Calculated properties

DFT-r2SCAN predicts that cubic antiperovskite Ca3GeO (+1.5% uniaxial strain along [001], other dimensions held) has a strain energy per atom of 1.988 meV atom⁻¹ and a σ_uniaxial (tensile > 0) of 1.990 GPa.
DFT (LDA) gives orthorhombic Nb5Si [Cmmm, no. 65] (remark: doubtful: it includes the strain energy of another functional's geometry) an E_f of -0.19 eV per atom.
DFT-HSE06 gives tetragonal HgCs2F5 [P4/mmm, no. 123] a lowest ω_opt(Γ) (< 0 if imaginary) of 32.97 cm^-1.
DD-r2SCANH predicts that trigonal Ta2SrBa3O9 [P-3m1, no. 164] has a calculated bandgap of 6.02 eV.
optB86b-vdW predicts that tetragonal NiTiLaAs2 [I-4m2, no. 119] has an E_f of -0.96 eV per atom.
DFT-PBEsol gives tetragonal AlCd2LiSe4 [I-4, no. 82] a static dielectric constant of 9.2.
DFT-r2SCAN predicts that 27R-silicon carbide (-3% uniaxial strain along [1-100]) has a lowest ω_opt(Γ) (< 0 if imaginary) of 101.4 cm^-1.
DFT-HSE06 predicts that LiZnAsO4 [I-4] has a me* of 0.46 mₑ.
DFT-PBEsol predicts that monoclinic ZnN2 [C2/m, no. 12] (on the lattice of HgN2) has an avg. NN distance rNN of 1.853 Å and an average Zn-site bond length (10 nearest neighbors) of 3.493 Å.
DFT-PBEsol predicts that orthorhombic Zn4SnSe5 [Imm2, no. 44] (+1% biaxial strain in the (001) plane, other dimensions held) has a calculated direct gap Eg,dir of 1.135 eV.
DFT-HSE06 gives monoclinic Sc5LaO9 [Cm, no. 8] a calculated direct gap Eg,dir of 4.976 eV.
SCAN0 predicts that tetragonal aluminum tantalate [I4_1md, no. 109] has a calculated direct gap Eg,dir of 5.329 eV.